- SrCa7Ni4 (P1): HSE calculated band gap 0.0 eV
- Cu2ErLaSi2 (P-3m1, No. 164): SevenNet-0 (machine-learned potential) elastic constant C44 33.62 GPa, Poisson's ratio (Hill average) 0.343, longitudinal speed of sound in a polycrystal 4.355 km/s, transverse speed of sound in a polycrystal 2.128 km/s, elastic Debye temperature 263.6 K